formula & symmetry & case & theory & remark & result \\
\hline
Li3Cu3P2S8 & P1 & - & PET-OMat-S (machine-learned potential) & - & G$_H$ 23.43 GPa; E$_{Hill}$ 60.98 GPa; polycrystalline Poisson's ratio ν (Hill average) 0.301; polycrystalline longitudinal sound velocity 5.273 km/s; S-wave velocity of the polycrystalline material 2.813 km/s; Debye temperature Θ$_D$ from the average sound velocity 353.3 K \\
ordered Hg$_{0.6}$Zn$_{0.4}$Se & Cm, no. 8 & - & Stillinger-Weber (force field) & - & G$_H$ 21.81 GPa; E$_{Hill}$ 58.06 GPa; polycrystalline Poisson's ratio ν (Hill average) 0.331; polycrystalline longitudinal sound velocity 3.452 km/s; S-wave velocity of the polycrystalline material 1.735 km/s; Debye temperature Θ$_D$ from the average sound velocity 196.0 K \\
Ti2CdI4 & C2/m & - & PET-OMat-S (machine-learned potential) & doubtful: it relaxed to a cell whose proportions differ from the given one's by over 8% & G$_H$ 5.68 GPa; E$_{Hill}$ 13.82 GPa; polycrystalline Poisson's ratio ν (Hill average) 0.215; polycrystalline longitudinal sound velocity 1.864 km/s; S-wave velocity of the polycrystalline material 1.123 km/s; Debye temperature Θ$_D$ from the average sound velocity 110.3 K \\
Pt$_5$Co$_3$Ti & Imm2, no. 44 & - & SevenNet-l3i5 (machine-learned potential) & - & G$_H$ 72.23 GPa; E$_{Hill}$ 194.5 GPa; polycrystalline Poisson's ratio ν (Hill average) 0.346; polycrystalline longitudinal sound velocity 4.428 km/s; S-wave velocity of the polycrystalline material 2.146 km/s; Debye temperature Θ$_D$ from the average sound velocity 297.1 K \\
In$_4$RhLa$_2$Si$_2$ & I4/mmm, no. 139 & - & MACE-MPA-0 (machine-learned potential) & - & G$_H$ 36.97 GPa; E$_{Hill}$ 93.64 GPa; stiffness matrix element C11 111.5 GPa; stiffness matrix element C12 42.42 GPa; stiffness matrix element C13 44.39 GPa; stiffness matrix element C33 116.0 GPa \\
Ga$_4$Pd$_3$RuSr$_2$ & P$\bar{4}$m2, no. 115 & - & PET-OMat-S (machine-learned potential) & - & G$_H$ 26.56 GPa; E$_{Hill}$ 71.65 GPa; stiffness matrix element C11 119.3 GPa; stiffness matrix element C12 54.10 GPa; stiffness matrix element C13 66.97 GPa; stiffness matrix element C33 96.41 GPa \\
Sr3SnSe & Pm-3m & - & GAM & - & G$_H$ 16.81 GPa; E$_{Hill}$ 40.96 GPa; stiffness matrix element C11 59.53 GPa; stiffness matrix element C12 6.62 GPa; stiffness matrix element C44 12.30 GPa; polycrystalline Poisson's ratio ν (Hill average) 0.219 \\
Rb$_6$O$_2$ClBr & Cmmm, no. 65 & - & MACE-MPA-0 (machine-learned potential) & - & G$_H$ 9.56 GPa; E$_{Hill}$ 24.50 GPa; polycrystalline Poisson's ratio ν (Hill average) 0.281; polycrystalline longitudinal sound velocity 3.086 km/s; S-wave velocity of the polycrystalline material 1.704 km/s; Debye temperature Θ$_D$ from the average sound velocity 175.8 K \\
IrCo4NiGa2 & R-3m & - & SevenNet-l3i5 (machine-learned potential) & - & G$_H$ 36.21 GPa; E$_{Hill}$ 102.7 GPa; stiffness matrix element C11 338.2 GPa; stiffness matrix element C12 182.7 GPa; stiffness matrix element C13 126.1 GPa; stiffness matrix element C33 345.4 GPa \\
InAuNi$_2$ & P4/mmm, no. 123 & - & PET-OMat-S (machine-learned potential) & - & G$_H$ 54.95 GPa; E$_{Hill}$ 146.1 GPa; stiffness matrix element C11 213.4 GPa; stiffness matrix element C12 96.17 GPa; stiffness matrix element C13 123.0 GPa; stiffness matrix element C33 173.6 GPa \\
YSO & Cm, no. 8 & - & PBEsol & - & G$_H$ 33.80 GPa; E$_{Hill}$ 89.73 GPa; polycrystalline Poisson's ratio ν (Hill average) 0.328; polycrystalline longitudinal sound velocity 5.574 km/s; S-wave velocity of the polycrystalline material 2.822 km/s \\
ordered InP$_{0.6}$As$_{0.4}$ & C2, no. 5 & - & PET-MAD-S 1.6 (machine-learned potential) & - & G$_H$ 27.49 GPa; E$_{Hill}$ 71.69 GPa; polycrystalline Poisson's ratio ν (Hill average) 0.304; hardness (Vickers, empirical estimate) 4.150 GPa; polycrystalline longitudinal sound velocity 4.388 km/s; S-wave velocity of the polycrystalline material 2.329 km/s \\
MnPtHf & I4mm, no. 107 & - & PET-OMat-S (machine-learned potential) & - & G$_H$ 50.41 GPa; E$_{Hill}$ 134.0 GPa; largest normal-mode wavenumber at the simulation cell's Brillouin-zone center 201.2 cm⁻¹; polycrystalline Poisson's ratio ν (Hill average) 0.329; polycrystalline longitudinal sound velocity 3.734 km/s; S-wave velocity of the polycrystalline material 1.884 km/s \\
MnSiN$_2$ & R$\bar{3}$m, no. 166 & - & SevenNet-l3i5 (machine-learned potential) & not the ground state; doubtful: it relaxed to a cell whose proportions differ from the given one's by over 8% & G$_H$ 55.97 GPa; E$_{Hill}$ 149.6 GPa; stiffness matrix element C11 164.7 GPa; stiffness matrix element C12 79.99 GPa; stiffness matrix element C13 142.6 GPa; stiffness matrix element C33 587.7 GPa \\
Lu$_2$Ba$_3$Se$_6$ & I4/mmm, no. 139 & - & MACE-MPA-0 (machine-learned potential) & - & G$_H$ 10.49 GPa; E$_{Hill}$ 28.99 GPa; stiffness matrix element C11 55.09 GPa; stiffness matrix element C12 46.36 GPa; stiffness matrix element C13 23.47 GPa; stiffness matrix element C33 72.98 GPa \\
V$_2$MgB$_6$ & P6/mmm, no. 191 & - & PET-OMat-S (machine-learned potential) & - & G$_H$ 198.8 GPa; E$_{Hill}$ 455.7 GPa; stiffness matrix element C11 586.9 GPa; stiffness matrix element C12 70.58 GPa; stiffness matrix element C13 94.16 GPa; stiffness matrix element C33 309.9 GPa \\
HgCd$_2$S$_2$Se & Imm2, no. 44 & - & vdW-DF & - & G$_H$ 12.35 GPa; E$_{Hill}$ 33.97 GPa; polycrystalline Poisson's ratio ν (Hill average) 0.375; polycrystalline longitudinal sound velocity 3.380 km/s; S-wave velocity of the polycrystalline material 1.511 km/s \\
In4BAs4Sb & R3m & - & PET-MAD-S 1.6 (machine-learned potential) & - & G$_H$ 21.43 GPa; E$_{Hill}$ 57.04 GPa; stiffness matrix element C11 75.82 GPa; stiffness matrix element C12 45.16 GPa; stiffness matrix element C13 36.67 GPa; stiffness matrix element C33 125.0 GPa \\
RhMo$_2$Nb$_3$ & Cmmm, no. 65 & - & MACE-MPA-0 (machine-learned potential) & - & G$_H$ 83.08 GPa; E$_{Hill}$ 223.6 GPa; polycrystalline Poisson's ratio ν (Hill average) 0.346; polycrystalline longitudinal sound velocity 6.078 km/s; S-wave velocity of the polycrystalline material 2.950 km/s; Debye temperature Θ$_D$ from the average sound velocity 386.7 K \\
MnPd3Ni4 & I4/mmm & - & PET-OMat-S (machine-learned potential) & - & G$_H$ 71.74 GPa; E$_{Hill}$ 187.0 GPa; stiffness matrix element C11 225.9 GPa; stiffness matrix element C12 130.1 GPa; stiffness matrix element C13 130.4 GPa; stiffness matrix element C33 196.2 GPa \\
Y$_2$OS$_2$ & P4/nmm, no. 129 & on the lattice of Bi2OS2 & r2SCAN+D3(BJ) & - & G$_H$ 24.70 GPa; E$_{Hill}$ 65.71 GPa; stiffness matrix element C11 142.7 GPa; stiffness matrix element C12 28.80 GPa; stiffness matrix element C13 31.94 GPa \\
BiAc$_2$Li$_4$Cs$_2$Sb$_3$ & Cm, no. 8 & - & PET-MAD-S 1.6 (machine-learned potential) & - & G$_H$ 16.79 GPa; E$_{Hill}$ 39.71 GPa; polycrystalline Poisson's ratio ν (Hill average) 0.183; polycrystalline longitudinal sound velocity 2.853 km/s; S-wave velocity of the polycrystalline material 1.778 km/s; Debye temperature Θ$_D$ from the average sound velocity 179.3 K \\
WGaLaO$_6$ & P312, no. 149 & - & PET-OMat-S (machine-learned potential) & - & G$_H$ 51.99 GPa; E$_{Hill}$ 138.0 GPa; stiffness matrix element C11 239.1 GPa; stiffness matrix element C12 115.8 GPa; stiffness matrix element C13 89.44 GPa; stiffness matrix element C33 162.9 GPa \\
Y$_5$P & R$\bar{3}$m, no. 166 & - & SevenNet-l3i5 (machine-learned potential) & - & G$_H$ 17.82 GPa; E$_{Hill}$ 47.01 GPa; stiffness matrix element C11 67.78 GPa; stiffness matrix element C12 34.50 GPa; stiffness matrix element C13 30.03 GPa; stiffness matrix element C33 64.82 GPa \\
Ge7C & P-43m & - & MACE-MPA-0 (machine-learned potential) & - & G$_H$ 29.01 GPa; E$_{Hill}$ 77.48 GPa; stiffness matrix element C11 104.8 GPa; stiffness matrix element C12 65.23 GPa; stiffness matrix element C44 37.51 GPa; polycrystalline Poisson's ratio ν (Hill average) 0.335 \\
Li2HgSiSe4 & Pmn21 & - & PET-OMAD-S (machine-learned potential) & - & G$_H$ 12.41 GPa; E$_{Hill}$ 33.27 GPa; polycrystalline Poisson's ratio ν (Hill average) 0.341; polycrystalline longitudinal sound velocity 3.239 km/s; S-wave velocity of the polycrystalline material 1.592 km/s; Debye temperature Θ$_D$ from the average sound velocity 185.4 K \\
Bi$_2$CuU & P4/nmm, no. 129 & - & SevenNet-0 (machine-learned potential) & not the ground state & G$_H$ 14.17 GPa; E$_{Hill}$ 39.70 GPa; stiffness matrix element C11 88.04 GPa; stiffness matrix element C12 80.79 GPa; stiffness matrix element C13 50.76 GPa; stiffness matrix element C33 76.53 GPa \\
LiVOsSn & F-43m & on the lattice of LiNbOsSn & r2SCAN & - & G$_H$ 34.93 GPa; E$_{Hill}$ 95.78 GPa; stiffness matrix element C11 179.4 GPa; stiffness matrix element C12 96.07 GPa; stiffness matrix element C44 31.04 GPa \\
ordered Sc$_2$S$_{0.5}$Se$_{2.5}$ & C2/m, no. 12 & - & PET-OMAD-S (machine-learned potential) & - & G$_H$ 28.68 GPa; E$_{Hill}$ 70.63 GPa; polycrystalline Poisson's ratio ν (Hill average) 0.231; polycrystalline longitudinal sound velocity 4.296 km/s; S-wave velocity of the polycrystalline material 2.540 km/s; Debye temperature Θ$_D$ from the average sound velocity 296.0 K \\
CdNa$_2$STe & P3m1, no. 156 & - & PBEsol & - & G$_H$ 14.01 GPa; E$_{Hill}$ 36.06 GPa; stiffness matrix element C11 55.81 GPa; stiffness matrix element C12 27.86 GPa; stiffness matrix element C13 16.25 GPa \\
Ag$_3$NiO$_6$ & Cmmm, no. 65 & - & CHGNet 0.3.0 (machine-learned potential) & doubtful: it relaxed to a cell whose proportions differ from the given one's by over 8% & G$_H$ 31.67 GPa; E$_{Hill}$ 87.17 GPa; polycrystalline Poisson's ratio ν (Hill average) 0.376; polycrystalline longitudinal sound velocity 5.048 km/s; S-wave velocity of the polycrystalline material 2.250 km/s; Debye temperature Θ$_D$ from the average sound velocity 324.0 K \\
CoNa5SeO2 & P4/mmm, no. 123 & - & PBEsol & - & G$_H$ 19.46 GPa; E$_{Hill}$ 49.65 GPa; stiffness matrix element C11 68.14 GPa; stiffness matrix element C12 10.44 GPa; stiffness matrix element C13 21.64 GPa; stiffness matrix element C33 97.19 GPa \\